DFT results

At the PBEsol level, Y4Al2O (space group I4/mmm) (on the lattice of Y4In2O) (remark: doubtful) shows a phonon resistivity ρph perpendicular to c at T = 300 K of 128.0 micro-ohm cm, an e-ph resistivity at 300 K (I ∥ c) of 107.0 micro-ohm cm, a λe-ph of 0.454 and an electron mean free path at 300 K of 3.754 nm.